r2SCAN meta-GGA predicts that tetragonal AlGa9Zn2 (No. 123) has an average QTAIM charge of Zn of -0.01 e, an average QTAIM charge of Ga of -0.07 e and an average QTAIM charge of Al of 0.66 e.